DFT results

Task: estimate the HSE06 result for O on Se's site in free-standing monolayer GaSe (remark: such sites, shapes and spins missed their lab check).
Answer: net spin moment (charge 0) 0.0 μB, distance from the O atom to its nearest neighbour, Ga (charge 0) 1.96 Å, Bader charge of the O atom (charge 0) -1.31 e, net spin moment (charge -1) 1 μB, distance from the O atom to its nearest neighbour, Ga (charge -1) 1.96 Å and Bader charge of the O atom (charge -1) -1.31 e

Q: What does rev-vdW-DF2 give for a 2-atom gold cluster supported on the bare (10-10) surface of wurtzite ZnO (adsorption only, no surface reaction) (remark: the same calculation in r2SCAN+rVV10 missed its lab check)?
A: The energy of the heaped or upright form less the flat-lying form is 0.73 eV.

Task: estimate the ωB97M-V//ωB97X-D3(BJ) result for the gas-phase dissociation In(CH2Ph)Cl2⁺ → In(CH2Ph)Cl⁺ + Cl (remark: not checked against measurements).
Answer: dissociation energy at 0 K 2.38 eV

Task: estimate the binary-encounter-Bethe (BEB) theory on Hartree-Fock orbitals with an ωB97M-V threshold result for gaseous C2HCl3 (name: trichloroethylene) (remark: not checked against measurements).
Answer: electron energy at the peak of the ionization cross section 74 eV

Q: What does optB88-vdW//rev-vdW-DF2 give for the loss of one I atom from adsorbed Ti(NH3)I4 to the N/Ti-terminated TiN(100) surface, leaving Ti(NH3)I3* and I* (remark: this method puts whole depositions too far uphill)?
A: The reaction energy (each species adsorbed separately) is 0.20 eV.

Task: estimate the RPBE ΔSCF on r2SCAN+rVV10 geometries result for an I atom (bonded to 2 Ni and Al of the surface) of reacted HI (split into I (on Al and Ni) and H (on Ni)) on bare NiAl(110) (coverage 1.08 per nm²) (remark: not checked against measurements; other products may be lower).
Answer: core-level I 3d5/2 binding-energy shift (relative to I bonded to H in gaseous HI, after adding the adsorbate-free surface's work function) -3.04 eV

Task: estimate the scalar-relativistic r2SCAN result for an isolated pair of neutral W and Hg atoms (lowest electronic state found, spin-unrestricted).
Answer: expectation value of S² (1 Å apart) 6.01, expectation value of S² (1.1 Å apart) 6.01, expectation value of S² (1.2 Å apart) 6.01, expectation value of S² (1.3 Å apart) 6.01, expectation value of S² (1.4 Å apart) 6.01 and expectation value of S² (1.5 Å apart) 6.13

Task: estimate the r2SCAN+rVV10 result for ZrO2:Ba (Pca2₁, 9.38% cation-site substitution, 4.69% of O sites vacant for charge balance) (stress-free, one Zr29Ba3O61 SQS, homogeneous ferroelectric reversal, oxygen shifting across the cation planes via the Pbcm phase) (remark: this method missed its lab check; the polar phase is strongly distorted; includes an atom's hop to another site; real films switch at far lower fields).
Answer: intrinsic coercive field from the path's steepest slope (forward) 20.6 MV/cm and intrinsic coercive field from the path's steepest slope (backward) 13.1 MV/cm

Q: What does HSE06 give for Co interstitial migration in indium gallium zinc oxide (InGaZnO4) (P2/m, No. 10) (with its cations ordered, path: the lowest for long-range travel along one line, charge +2) (remark: a rival form or path lies close; the supercell may bias an open shell's anisotropy; not checked against measurements)?
A: The lowest principal value of the saddle's elastic dipole less the ground state's orientation average (positive if it expands the crystal) is -5.4 eV, the middle principal value of the saddle's elastic dipole less the ground state's orientation average (positive if it expands the crystal) is -0.7 eV and the highest principal value of the saddle's elastic dipole less the ground state's orientation average (positive if it expands the crystal) is 5.0 eV.

Task: estimate the harmonic transition-state theory on RPBE//rev-vdW-DF2 result for the reaction cyclo[CCHCHCHCH]* → CHCHCHCCH* on Ru(10-11).
Answer: log10 of the forward rate constant in s⁻¹ (200 °C) 8.4, log10 of the forward rate constant in s⁻¹ (300 °C) 9.2, log10 of the forward rate constant in s⁻¹ (400 °C) 9.8 and log10 of the backward rate constant in s⁻¹ (300 °C) 4.7

Q: What does scalar-relativistic r2SCAN give for an isolated pair of neutral B and Ar atoms (lowest electronic state found, positive if the Ar end is positive)?
A: The dipole moment (0.7 Å apart) is -0.85 D, the dipole moment (0.8 Å apart) is 3.75 D, the dipole moment (0.9 Å apart) is 4.08 D, the dipole moment (1 Å apart) is 4.49 D, the dipole moment (1.1 Å apart) is 4.88 D and the dipole moment (1.2 Å apart) is 5.17 D.

Task: estimate the ωB97M-V without VV10//ωB97X-D3(BJ) result for gaseous NiMe2 (name: dimethylnickel) (remark: a ground state's spin is unsure).
Answer: dipole moment 1.35 D